Relaxed structures from a DFT study of the aqueous cleavage of the Sn-O bond of Sn(OH)2F-OSn(OH)3 (a cluster model of SnO2) by acid hydrolysis with H3O⁺; 3 further explicit waters, hydrolysis

They can include metastable forms and fragments. Learned potentials proposed many of the starting structures.

The reactants' complex (1 F, 14 H, 10 O and 2 Sn atoms, charge +1, singlet), relaxed in B3LYP-D4 in a continuum of water:
27
pbc="F F F"
O -2.867 -1.214 -2.222
Sn -1.427 -0.228 -1.225
O -0.171 -1.827 -1.361
O -2.441 1.506 -1.169
O 0.195 0.705 -0.172
Sn 1.52 0.079 1.342
O 1.243 2.012 2.398
O -0.141 -0.521 2.329
F 2.717 -0.555 2.814
O -2.08 -0.92 0.732
O 1.652 -1.839 0.369
O 2.999 0.93 0.299
O -0.433 0.482 -3.097
H -3.659 -0.663 -2.327
H 0.472 0.154 -3.247
H -2.002 2.15 -0.59
H 0.34 2.2 2.709
H 0.044 -1.23 2.966
H 3.824 0.933 0.811
H -2.889 -0.489 1.058
H -1.354 -0.797 1.452
H 2.514 -2.022 -0.044
H 0.922 -1.922 -0.372
H -0.402 1.448 -3.216
H 0.533 1.482 -0.649
H 1.542 2.802 1.912
H -0.654 -2.658 -1.5
